First-principles data

Q: What does r2SCAN meta-GGA give for MgNaAs (F-43m, no. 216)?
A: The formation enthalpy is -0.71 eV/atom.

Q: What does GGA-PBE give for Fe2Y8As9 (C2/m, no. 12)?
A: The formation enthalpy is -1.30 eV/atom.